DFT results

| Crystal | Space group | System | Functional | Result |
|---|---|---|---|---|
| La₃VO₆ | Cmc2₁ | (110) facet | r²SCAN+U+rVV10 | ionisation energy 2.35 eV |
| Ni₂TiAl | Fm3̄m | (110) facet, no spin | r2SCAN meta-GGA | surface formation energy 1.98 J/m² |